We ran vdW-DF-cx on Sc2AsPS8 (P1) (remark: doubtful: it includes the strain energy of another functional's geometry) and found that its alloy formation enthalpy from the P-1 parent compounds ScPS4 and ScAsS4 is 2.661 meV atom⁻¹.